DFT results

Crystal & Symmetry & System & Theory & Remark & Result \\
\hline
PrPdIn & P$\bar{6}$2m, no. 189 & - & r2SCAN & - & T$_c$ (μ* = 0.10, no 4f moments) 9.5 K; T$_c$ (μ* = 0.16, no 4f moments) 6.8 K \\
NaGe$_2$N$_3$ & Cmc2$_1$, no. 36 & free holes & r2SCAN+SOC & - & Seebeck coefficient at 600 K and a carrier concentration of 1e+18 cm⁻³ 813 μV/K; Seebeck coefficient at 600 K and a carrier concentration of 1e+19 cm⁻³ 614 μV/K; Seebeck coefficient at 600 K and a carrier concentration of 1e+20 cm⁻³ 416 μV/K; Seebeck coefficient at 600 K and a carrier concentration of 1e+21 cm⁻³ 220 μV/K \\
AgZnF3 & R-3c & - & r2SCAN & has imaginary modes; without LO-TO splitting & highest-frequency Γ mode without LO–TO splitting 514 1/cm \\
Cs2TeO3 & P321 & - & r2SCAN+rVV10 and r2SCAN & - & electron polaron coupling constant α 6.24; ⟨ħω_LO⟩ 24 meV \\
PbAlIO$_6$ & P312, no. 149 & T/K = 300 & r2SCAN & - & cubic force at classical thermal amplitudes (% of harmonic) 12; percent of heat-carrying phonon scattering due to four-phonon processes 11; percentage of κ$_{lat}$ carried by phonon coherences 3 \\
LaNi2Si2 & I4/mmm & - & r2SCAN & - & Drude plasma frequency in the a direction 4.4 eV; c-axis plasma frequency 5.2 eV \\
K$_2$Zr(IO$_3$)$_6$ & R$\bar{3}$, no. 148 & - & r2SCAN & - & mean K on-site force constant 28 N/m; mean Zr on-site force constant 344 N/m; mean I on-site force constant 591 N/m; mean O on-site force constant 213 N/m \\
C36 ScFe$_2$ & - & - & r2SCAN & - & F$_{vib}$(50 K) 38 meV/atom; F$_{vib}$(100 K) 36 meV/atom; F$_{vib}$(200 K) 23 meV/atom; F$_{vib}$(298 K) -1 meV/atom; F$_{vib}$(600 K) -114 meV/atom; F$_{vib}$(1000 K) -325 meV/atom \\